Crystal & Case & Theory & Remark & Result \\
\hline
rutile TiO2 with 1 Ge for Ti in 8 formula units & (001) film at 0% biaxial strain, space group C2/m & r2SCAN+rVV10 & not checked against measurements & share of O in the valence band edge 0.98; share of Ti in the conduction band edge 0.91; share of O in the conduction band edge 0.06 \\
perovskite SrTiO3 with 1 Al for Ti and 1 Ta for Ti in 8 formula units & lowest arrangement found, stress-free, space group Pm & r2SCAN+rVV10 & not checked against measurements & share of O in the valence band edge 0.97; share of Ti in the conduction band edge 0.94 \\
a (001) superlattice of rock-salt SrO and BaO & 2 and 1 cation planes in turn, stress-free, space group I4/mmm & r2SCAN+rVV10 & not checked against measurements & share of O in the valence band edge 0.84; share of Ba in the valence band edge 0.15; share of Sr in the conduction band edge 0.65; share of Ba in the conduction band edge 0.33 \\
anatase-type TiO$_{2}$ with 2 substitutional N and 1 vacancy, all on the O sublattice, per 16-formula-unit cell & lowest arrangement found, stress-free, space group Pm & r2SCAN+rVV10 & not checked against measurements & share of O in the valence band edge 0.51; share of N in the valence band edge 0.38; share of Ti in the valence band edge 0.11; share of Ti in the conduction band edge 0.97 \\